When an N atom (in C6H18N3Sn; bonded to 2 C and Sn; one of 2 alike) of reacted Sn(NMe2)4 (split into C6H18N3Sn (on Cu) and C2H6N (on Cu)) on bare Cu(100) (coverage 0.99 per nm²) is calculated with r²SCAN+rVV10 (remark: other products may be lower), the smallest bonded N–C distance is 1.44 Å, the maximum N–C bond length is 1.45 Å, the bonded N–Sn distance is 2.06 Å and the vertical position with respect to the top non-H surface atom prior to adsorption is 3.7 Å.